WZnO3 (R-3c, No. 167) by PBE => N(E) within ~0.2 eV of EF 0.416 states/eV per atom